Computed values

compound; space group; system; theory; result
lead metastannate; C2/m; (110) slab, 12.7 Å thick film; DFT-PBEsol; surface energy 0.61 J/m^2
LaCO; C2/m; B substituting for C, 1 in 8; HSE06@PBE; "computed widest gap in the density of states around E_F 1.884 eV; computed energy gap between occupied and unoccupied states 1.630 eV; net spin magnetization integrated over the cell 1 Bohr magnetons; largest local spin magnetic moment μ_spin 0.127 Bohr magnetons"
Pt5Se6Te4; P-3m1; Ga atom occupying a Pt lattice site (next to 3 Se and 3 Te), 1/20 substitution; DFT (LDA); electronic DOS in a window of about ±0.4 eV centered on the Fermi energy 0.340 states/eV per atom
UFeSi; Pnma; (010) surface, 7.7 Å film; DFT-PBEsol; WF 4.18 eV